Computed values

We ran r²SCAN+rVV10 on tetragonal GaAgSiSe4 in I-4, no. 82 (calculated at 600 K) and found that its 100 × F_cubic/F_harmonic at classical thermal displacements is 26, its percentage contribution of four-phonon processes to the scattering of heat-carrying phonons is 27 and its off-diagonal contribution to lattice thermal conductivity in percent is 14.
We ran HSE06 on hexagonal Al2CuAgO4 in P-6m2, no. 187 and found that its ε_∞ is 4.73, its index of refraction (n) is 2.18, its n_max − n_min is 0.176, its sub-bandgap reflectance is 0.137 and its electronic polarizability is 11.1 Å³ per formula unit.
We ran r²SCAN on orthorhombic In5S5Br in Pmn21, no. 31 and found that its mean phonon frequency ⟨ω⟩ for In atoms is 100 cm^-1, its mean phonon frequency ⟨ω⟩ for S atoms is 230 cm^-1 and its mean phonon frequency ⟨ω⟩ for Br atoms is 96 cm^-1.
We ran r²SCAN on cristobalite-like GeSe2 in I-42d and found that its ordinary index of refraction n_o (E ⊥ c) is 2.605 and its index of refraction for c-polarized light is 2.686. When GeSe2 (phase not stated) is measured, the refractive index is 2.65 (at 589 nm, least principal value).